SrPt6Ga4 (space group P-6m2), neutral Ga vacancy (9-fold site), 33-atom cell, from the pure elements by HSE06 (remark: doubtful: it includes the strain energy of another functional's geometry) => formation enthalpy 2.09 eV
In<sub>4</sub>AlP<sub>2</sub>Sb<sub>3</sub> (space group Cm), (010)-oriented surface, 6.5 Å film by SevenNet-l3i5 (machine-learned potential) => γ<sub>surf</sub> 0.41 J m-2
IrCoPtAl (space group P4mm), (110)-oriented surface, 5.9 Å film by HSE06 => total magnetic moment per atom 0.67 μ_B/atom
Ni<sub>2</sub>AuSn<sub>4</sub> (space group R-3m), gold-site indium, 1 in 4 by PBEsol (remark: doubtful) => substitution energy E<sub>sub</sub> 0.62 eV